Computed values

Ta3Nb3CN2 (space group P3m1) | PBEsol | density of states within about 0.2 eV of the Fermi level: 0.377 states/eV per atom
rock-salt PbS (space group Fm-3m), at 4 GPa | WC | bulk modulus: 80 GPa [experiment: PbS (rocksalt (B1), Fm-3m) at ambient pressure: bulk modulus = 62.8 GPa]
orthorhombic Ba2O6SnTi (space group Amm2), uniaxial strain ε = +1.6% along [100] | optB88-vdW | volume: 14 Å³ per atom
WZ AsGa, ε_biax = +1.2% in the (0001) plane | PBE | lowest optical phonon at the zone centre (negative if imaginary): 55.69 cm⁻¹
InAlAsSb (space group Pmm2) | HSE06@PBE | calculated smallest direct gap: 0.761 eV
rhombohedral CPtSiSn (space group R3m), in the PbSiCSn lattice | r²SCAN+rVV10 | mean Fermi velocity: 6.488 10⁵ m/s
orthorhombic In4O4SeTe (space group Cmmm) | SevenNet-l3i5 (machine-learned potential) | shear modulus (Hill average): 13.53 GPa | Young's modulus (Hill average): 38.29 GPa | Poisson's ratio (Hill average): 0.415 | longitudinal speed of sound in a polycrystal: 3.579 km/s | transverse speed of sound in a polycrystal: 1.365 km/s | elastic Debye temperature: 180.4 K
tetragonal CuW (space group P4/mmm) | PBE | volume: 14 Å³ per atom